Simulation summary

tetragonal In3 K1 Zr2 (I4/mmm) was studied in r2SCAN+rVV10, where its theoretical density equals 5.08 g/cm3, its energy relative to the most stable decomposition products equals 135 meV/atom, its energy of cohesion equals 3.71 eV per atom and its total density of states (TDOS) at EF equals 0.91 per eV per atom.

Within r2SCAN+U+rVV10, V4O9 (C2/m) is found to have a modulus of elasticity in shear of 37 GPa and an elastic modulus (E) of 94 GPa.

Be5Se3F10 (R-3) was studied in hybrid DFT (HSE06), where its calculated minimum direct band gap equals 3.59 eV, its calculated SOC-corrected band gap equals 3.48 eV, its theoretical density equals 2.78 g/cm3 and its energy relative to the most stable decomposition products equals 23 meV/atom.

Within DD-r2SCANH with spin-orbit coupling, hexagonal Ga2 S3 (P63cm) is found to have a calculated band gap Eg of 4.53 eV. In the lab, Ga2 S3 (α) shows a band gap of 3.42 eV (77 K, transmission and reflectivity).